First-principles data

Formula & Symmetry & System & Functional & Remark & Result \\
\hline
Al$_{3}$CuMo$_{2}$ & No. 123 & constrained to the Ti$_{3}$Mo$_{2}$Cu lattice & HSE06 hybrid DFT & doubtful: the cell isn't fully relaxed & DOS near E$_{F}$ (about ±0.2 eV) 0.405 states/eV per atom; single-crystal elastic constant C11 148.2 GPa; single-crystal elastic constant C12 58.01 GPa; single-crystal elastic constant C13 107.3 GPa; single-crystal elastic constant C33 49.49 GPa; single-crystal elastic constant C44 53.81 GPa \\
C$_{18}$H$_{8}$N$_{4}$Te$_{2}$ & No. 12 & - & r2SCAN+D3(BJ) & - & lattice parameter a 11.06 Å; b lattice parameter 18.93 Å; unit-cell parameter c 3.346 Å; ρ$_{calc}$ 2.558 g/cm^3; average nearest-neighbor distance ⟨d$_{NN}$⟩ 1.272 Å; lattice angle β of the conventional cell 97.12 deg \\
UPd2Ge2 & I4/mmm & - & HSE06 hybrid DFT & not the ground state & magnetic moment 0.61 μ_B/atom \\
CaIn$_{2}$Pb & No. 123 & - & LAK & - & cell volume per atom 29.2 A^3/atom \\
B$_{2}$BaO$_{6}$Sc & No. 148 & - & MACE-MPA-0 (machine-learned potential) & - & formation energy per atom -2.90 eV/atom \\
Br$_{2}$CS$_{4}$ & No. 33 & - & rVV10 & - & formation energy per atom -0.10 eV/atom \\
MnCr2B4 & Immm & - & r2SCAN meta-GGA & - & formation energy per atom -0.31 eV/atom \\
TaTiPt2 & P4/mmm & - & DFT (PBEsol) & - & DOS near E$_{F}$ (about ±0.2 eV) 1.080 states/eV per atom; average Fermi velocity 4.359 10⁵ m/s \\
SrSn3Ti4O12 & Amm2 & at 12 GPa & DFT (PBEsol) & - & cell volume per atom 11.4 A^3/atom \\
Heusler NbCo2Al & Fm-3m & at 4 GPa & PBEsol+DMFT & - & largest paramagnetic-state d-shell local moment at long times 0.524 μ_B; instantaneous d-shell moment (maximum over sites) 1.705 μ_B; quasiparticle mass renormalization 1.949 \\
Al$_{4}$Fe$_{2}$Mn & No. 166 & - & DFT (PBEsol) & not the ground state & formation energy per atom -0.27 eV/atom \\
CHf$_{3}$N$_{3}$Nb & No. 38 & (001)-plane biaxial strain: -1% & PET-OMAD-S (machine-learned potential) & - & E(ε) − E(0) 4.677 meV/atom; mean in-plane stress (negative in compression) -6.722 GPa \\